According to PET-OMAD-S (machine-learned potential), W incorporated on the Nb sublattice (W_Nb) in Mo3NbN4 (P-6m2) (1-in-4 replacement) has a substitution energy E_sub of 1.39 eV.